Ho-Y-Fe-Al compound Ho2Y3Fe5Al (space group Cmcm) / PBE / energy of formation -0.10 eV/atom
19H-SiC (space group P3m1) / PBE (remark: doubtful: it includes the strain energy of another functional's geometry) / energy of formation -0.32 eV/atom; vs observed: SiC (β, cubic, F-43m): formation enthalpy -65.3 kJ/mol (298 K)
indium gallium aluminum nitride In2Ga3AlN6 (space group P3m1) / AM05 (remark: doubtful: it includes the strain energy of another functional's geometry) / energy of formation -0.52 eV/atom
titanium lutetium scandium oxide TiLuSc2O6 (space group R32) / SCAN (remark: doubtful: it includes the strain energy of another functional's geometry) / energy of formation -3.49 eV/atom
Al4Sb2AsP (space group P-42m) / PBE / energy of formation -0.31 eV/atom
molybdenum aluminum nitride MoAlN2 (space group P3m1) / PBEsol / energy of formation -0.73 eV/atom
potassium yttrium copper oxide KYCuO3 (space group Imm2) / r2SCAN / energy of formation -2.07 eV/atom
SnSi5Ge6 (space group P3m1) / SevenNet-l3i5 (machine-learned potential) / energy of formation 0.05 eV/atom